* ScTiFe4Ge2 (P4/mmm), (110) surface: DFT (r2SCAN) surface energy 1.74 J/m2
* CrVO4-type thallium(III) phosphate, (011) surface plane: r²SCAN+rVV10 surface energy 0.87 J/m2
* LiNiSb (F-43m), (111) surface plane, no spin: r²SCAN+rVV10 surface energy 1.05 J/m2
* LuSc2WRu4 (I4/mmm), (111) surface: DFT (r2SCAN) surface energy 2.35 J/m2